1. Cd7HgSe8 [P3m1], on the lattice of Cd7HgS8: HSE calculated electronic band gap 1.39 eV
2. antifluorite sodium oxide: TASK calculated electronic band gap 4.43 eV
3. InRu₂Ta [No. 225]: r2SCAN+rVV10 calculated electronic band gap 0.00 eV
4. NiAs-type magnesium telluride, (112̄0) in-plane biaxial strain of +3%, no out-of-plane cell relaxation: AM05 calculated electronic band gap 0.82 eV [experimental value: unstrained MgTe (zincblende, F-43m): band gap = 3.4 eV (direct, low temperature)]